crystal	symmetry	functional	result
BaAu<sub>4</sub>Ge<sub>3</sub>	P4/mmm, tetragonal	r²SCAN	E<sub>f</sub> -0.28 eV/atom
WTe4Cl	P-1	r²SCAN+rVV10	mean net atomic charge of W from Bader analysis 0.83 e; mean net atomic charge of Te from Bader analysis -0.05 e; mean net atomic charge of Cl from Bader analysis -0.64 e
Li<sub>7</sub>Mg	Fm-3m, cubic	r²SCAN	colour parameter L* 92; CIELAB red-green coordinate a* 2; color parameter b* 6; chroma C* 6
LaInGeSe<sub>4</sub>	P2<sub>1</sub>, monoclinic	r²SCAN+rVV10	EFG V<sub>zz</sub> (La) -7.18 ×10²¹ V/m²; La quadrupolar asymmetry parameter η<sub>Q</sub> 0.50; absolute value of the nuclear quadrupole coupling constant of lanthanum 35.7 MHz; highest nuclear quadrupole resonance frequency of lanthanum 7.46 MHz; EFG V<sub>zz</sub> (In) -4.07 ×10²¹ V/m²; In quadrupolar asymmetry parameter η<sub>Q</sub> 0.51
ZnPaF<sub>6</sub>	Fm-3m, cubic	r²SCAN	Pa magnetic moment 0.80 μB
SrGa<sub>4</sub>	I4/mmm, tetragonal	r²SCAN	absorption cross section per unit volume of a small sphere in water from 400 to 700 nm 10 μm²/μm³; absorption cross section per unit volume of a small sphere in water from 700 to 1350 nm 4.6 μm²/μm³
olivine-type Mg<sub>2</sub>SnSe<sub>4</sub>	-	r²SCAN+rVV10	C<sub>44</sub> 20.7 GPa; C<sub>55</sub> 20.1 GPa; C<sub>66</sub> 21.9 GPa
CoPt<sub>5</sub>	C2/m, monoclinic	r²SCAN	volume 14.8 Å^3/atom
FrCe(SO<sub>4</sub>)<sub>2</sub>	P-3, trigonal	HSE06	calculated E<sub>g</sub> (direct) 4.92 eV
NiAu<sub>2</sub>(NH<sub>3</sub>)<sub>2</sub>(CN)<sub>4</sub>	C2/c, monoclinic	r²SCAN+rVV10	magnetic moment 0.00 μB per atom
Rb2MnI6	Fm-3m	r²SCAN+U+rVV10	⟨V<sub>Bader</sub>⟩(Rb) 29.9 Å³; ⟨V<sub>Bader</sub>⟩(Mn) 11.9 Å³; ⟨V<sub>Bader</sub>⟩(I) 46.3 Å³
SrPtSi	P2<sub>1</sub>3, cubic	r²SCAN	spectral position of the reflectivity minimum 520 nm; reflectance at the dip 46 %